Calculated properties

| compound | symmetry | theory | result |
|---|---|---|---|
| HfZr4N5 | I4/m, #87 | r2SCAN meta-GGA | r2SCAN logarithmically averaged phonon energy ħω_log 28.3 meV; r2SCAN London penetration depth λL in the clean limit 34 nm; intrinsic coherence length ξ0 from r²SCAN 52 nm; Fermi-surface variation of the superconducting energy gap Δ calculated with r2SCAN 45 %; r2SCAN-calculated λ × mean-squared phonon energy 1206 meV² |
| BaRhCu2 | R3m, #160 | r2SCAN meta-GGA | r2SCAN logarithmically averaged phonon energy ħω_log 10.8 meV; r2SCAN-calculated λ × mean-squared phonon energy 45 meV² |
| NaAuIn2 | Cmcm, #63 | r2SCAN meta-GGA | r2SCAN logarithmically averaged phonon energy ħω_log 8.6 meV; r2SCAN London penetration depth λL in the clean limit 48 nm; intrinsic coherence length ξ0 from r²SCAN 8119 nm; r2SCAN-calculated λ × mean-squared phonon energy 46 meV² |
| platinum digermanide | Pnnm, #58 | r2SCAN meta-GGA | r2SCAN logarithmically averaged phonon energy ħω_log 12.7 meV; r2SCAN London penetration depth λL in the clean limit 55 nm; intrinsic coherence length ξ0 from r²SCAN 1127 nm; r2SCAN-calculated λ × mean-squared phonon energy 127 meV² |
| Ti4TaN5 | I4/m, #87 | r2SCAN meta-GGA | r2SCAN logarithmically averaged phonon energy ħω_log 27.3 meV; London penetration depth λL in the clean limit 38 nm; intrinsic coherence length ξ0 from r²SCAN 31 nm; Fermi-surface variation of the superconducting energy gap Δ calculated with r2SCAN 35 %; r2SCAN-calculated λ × mean-squared phonon energy 1179 meV² |
| TiNb2C3 | C2/m, #12 | r2SCAN meta-GGA | r2SCAN logarithmically averaged phonon energy ħω_log 33.2 meV; r2SCAN London penetration depth λL in the clean limit 44 nm; intrinsic coherence length ξ0 from r²SCAN 67 nm; Fermi-surface variation of the superconducting energy gap Δ calculated with r2SCAN 29 %; r2SCAN-calculated λ × mean-squared phonon energy 1349 meV² |
| ScGa2S4 | R-3m, #166 | r2SCAN meta-GGA | r2SCAN logarithmically averaged phonon energy ħω_log 17.2 meV; r2SCAN London penetration depth λL in the clean limit 101 nm; intrinsic coherence length ξ0 from r²SCAN 142 nm; Fermi-surface variation of the superconducting energy gap Δ calculated with r2SCAN 45 %; r2SCAN-calculated λ × mean-squared phonon energy 290 meV² |
| hexagonal Y3Ge5 | P-62c, #190 | r2SCAN meta-GGA | r2SCAN logarithmically averaged phonon energy ħω_log 14.3 meV; r2SCAN-calculated λ × mean-squared phonon energy 89 meV² |
| Y5Se4S | R-3m, #166 | r2SCAN meta-GGA | r2SCAN logarithmically averaged phonon energy ħω_log 11.4 meV; r2SCAN London penetration depth λL in the clean limit 53 nm; intrinsic coherence length ξ0 from r²SCAN 90 nm; Fermi-surface variation of the superconducting energy gap Δ calculated with r2SCAN 58 %; r2SCAN-calculated λ × mean-squared phonon energy 159 meV² |
| Mg4Pt2GaGe | P-6m2, #187 | r2SCAN meta-GGA | r2SCAN logarithmically averaged phonon energy ħω_log 14.3 meV; r2SCAN-calculated λ × mean-squared phonon energy 76 meV² |
| MgHf3O | Cmcm, #63 | r2SCAN meta-GGA | r2SCAN logarithmically averaged phonon energy ħω_log 15.5 meV; r2SCAN London penetration depth λL in the clean limit 73 nm; intrinsic coherence length ξ0 from r²SCAN 1356 nm; r2SCAN-calculated λ × mean-squared phonon energy 216 meV² |
| rock-salt YSe | Fm-3m | r2SCAN meta-GGA | r2SCAN logarithmically averaged phonon energy ħω_log 10.0 meV; r2SCAN London penetration depth λL in the clean limit 43 nm; intrinsic coherence length ξ0 from r²SCAN 92 nm; Fermi-surface variation of the superconducting energy gap Δ calculated with r2SCAN 68 %; r2SCAN-calculated λ × mean-squared phonon energy 137 meV² |